DFT results

According to r2SCAN+rVV10, hexagonal BiTlTe2 (P6_3/mmc) has a net spin moment of 0.0 μB/atom.
According to r²SCAN, rhombohedral Be15Ni2Hf2 (R-3m) has a net spin moment of 0.0 μB/atom.